When a regular Ge-Ge bond with added 2 F near the interface of GeO₂ on Ge(001) (1.1 Å from interface 1 on the Ge side) is calculated with DFT-r2SCAN (remark: one site in one model; shallow levels aren't counted), the defect charge stable across the Ge bandgap is 0.00 e.
When Ge_3≡Ge• + OH near the Al₂O₃/Ge(001) interface (depth 0.3 Å in the Ge, upper (001) face against Al₂O₃, interface 1) is calculated with DFT-HSE06 (remark: one site in one model; shallow levels aren't counted; a lower structure may be missing; the passivant also bonds to other atoms; includes a wider rearrangement of the stack), the defect charge stable across the Ge bandgap is 0.00 e.